Task: estimate the PET-MAD-S 1.6 (machine-learned potential) result for Cs2Y2CaMgSe6 (Amm2).
Answer: incompressibility 22 GPa

Task: estimate the PBEsol result for RuCu (I41/amd).
Answer: incompressibility 252 GPa

Task: estimate the HSE06 result for PtPdNi2Si2 (P4mm).
Answer: incompressibility 219 GPa

Q: What does MACE-MPA-0 (machine-learned potential) give for Ag2ZnIn (Cmmm)?
A: The incompressibility is 63 GPa.

Task: estimate the PBEsol result for Ga4GeO4 (I-4).
Answer: incompressibility 77 GPa

Task: estimate the PET-OMat-S (machine-learned potential) result for Au2InSn7 (P1).
Answer: incompressibility 51 GPa

Q: What does PBEsol give for ordered In0.75Ga0.25As0.25Sb0.75 (R3m)?
A: The incompressibility is 47 GPa.

Q: What does PBEsol give for Ti4TaCu3 (P4/mmm)?
A: The incompressibility is 143 GPa.

Task: estimate the HSE06 result for LaAu3B (Pm-3m).
Answer: incompressibility 119 GPa

Task: estimate the PET-MAD-S 1.6+D3(BJ) (machine-learned potential) result for LaHBrI (P63mc).
Answer: incompressibility 23 GPa

Task: estimate the r2SCAN result for CaWO4 (I41/a).
Answer: incompressibility 85 GPa
When it is measured, the bulk modulus is 76.5 GPa (scheelite, single crystal, 298 K, adiabatic).

Task: estimate the PET-OMat-S (machine-learned potential) result for TiTaNb (P3m1).
Answer: incompressibility 148 GPa

Q: What does CHGNet 0.3.0 (machine-learned potential) give for RuAlO4 (P2_1/c)?
A: The incompressibility is 178 GPa.

Task: estimate the PET-OMat-S+D3(BJ) (machine-learned potential) result for ordered Cd0.6Zn0.4Te (Imm2).
Answer: incompressibility 42 GPa

Task: estimate the SevenNet-l3i5 (machine-learned potential) result for AuCuAl2Se4 (I-4).
Answer: incompressibility 62 GPa

Q: What does HSE06 give for Nb4Cr (R-3m)?
A: The incompressibility is 192 GPa.

Task: estimate the PET-OMat-S (machine-learned potential) result for Pt8Ag (I4/mmm).
Answer: incompressibility 224 GPa

Q: What does MACE-MPA-0 (machine-learned potential) give for CaLiP (P63/mmc)?
A: The incompressibility is 46 GPa.

Task: estimate the HSE06 result for ScTiMo4 (F-43m).
Answer: incompressibility 194 GPa

Task: estimate the MACE-MPA-0 (machine-learned potential) result for Mg3InGe8 (R-3m).
Answer: incompressibility 47 GPa

Task: estimate the PET-OMat-S (machine-learned potential) result for Mo2BSn (P6_3/mmc).
Answer: incompressibility 155 GPa

Q: What does HSE12 give for Ba2Rh (P6_3mc)?
A: The incompressibility is 11 GPa.

Q: What does PBEsol give for Y4SbP2Se (P2/m)?
A: The incompressibility is 83 GPa.

Task: estimate the PBEsol result for Ba2ZrTiS6 (Fm-3m).
Answer: incompressibility 80 GPa

Q: What does PET-OMAD-S+D3(BJ) (machine-learned potential) give for Cu2GaBS4 (I-4)?
A: The incompressibility is 108 GPa.

Q: What does PET-OMAD-S+D3(BJ) (machine-learned potential) give for ordered Rb2S0.5Se0.5 (R-3m)?
A: The incompressibility is 19 GPa.

Task: estimate the SevenNet-0 (machine-learned potential) result for ordered Mg0.5Cd0.25Zn0.25S (Cm).
Answer: incompressibility 56 GPa

Q: What does PBEsol give for YCu3B2 (P6/mmm)?
A: The incompressibility is 166 GPa.

Q: What does PBEsol give for Ba2SrLa3Ca6 (I4mm)?
A: The incompressibility is 17 GPa.

Q: What does LDA give for AuSnBi (F-43m)?
A: The incompressibility is 82 GPa.

Q: What does MACE-MPA-0 (machine-learned potential) give for SrMgTaPt2 (I-4m2)?
A: The incompressibility is 77 GPa.

Q: What does PET-OMAD-S (machine-learned potential) give for ordered Mg0.25Cd0.25Zn0.5Te0.75S0.25 (Cm)?
A: The incompressibility is 46 GPa.